First-principles data

With transition-state theory on HSE06-D3(BJ)//r2SCAN+rVV10, we obtain for the etch step (*Si)GeHF2 + HCl(g) → *SiH + GeHClF2(g) (HCl breaking the last Ge-Si back bond) on H/Si(111) at a coverage of one H on every top-layer Si atom (1.15 nm² cell) (remark: r2SCAN+rVV10 missed its lab check on barriers) a log10 of the rate of passage through the TS in s⁻¹ per free site from the gas-phase reactant at 1 Torr and 25 °C of -23.0, a log10 of the rate of passage through the TS in s⁻¹ per free site from the gas-phase reactant at 1 Torr and 250 °C of -12.0, a log10 of the rate of passage through the TS in s⁻¹ per free site from the gas-phase reactant at 1 Torr and 600 °C of -6.1, a common logarithm of the rate coefficient in s⁻¹ for crossing the barrier from the adsorbed state at 25 °C of -17.9, a common logarithm of the rate coefficient in s⁻¹ for crossing the barrier from the adsorbed state at 250 °C of -5.2 and a common logarithm of the rate coefficient in s⁻¹ for crossing the barrier from the adsorbed state at 600 °C of 1.5. With transition-state theory on HSE06-D3(BJ)//r2SCAN+rVV10, we obtain for the reaction O-Hf(C5H5)(NMe2)2* + O3 → O-Hf(C5H5)(NMe2)(NMeCH2-OOOH)* (oxidant's insertion; following O-H* + HfCp(NMe2)3 → O-Hf(C5H5)(NMe2)2* + HNMe2; the grafted Hf is bonded to one O of the surface) on α-cristobalite SiO2(101) with 4.9 single silanols per nm² (1.63 nm² cell) (remark: not checked against measurements; a barrierless path may exist; a higher saddle may lie on the way; a lower path may exist; its electronic state is in doubt; one determinant describes ozone poorly) a log rate (base 10, s⁻¹ per free site) with the gas at 1 Torr as the initial state, at 200 °C of 4.2, a log rate (base 10, s⁻¹ per free site) with the gas at 1 Torr as the initial state, at 300 °C of 3.7 and a log rate (base 10, s⁻¹ per free site) with the gas at 1 Torr as the initial state, at 400 °C of 3.3.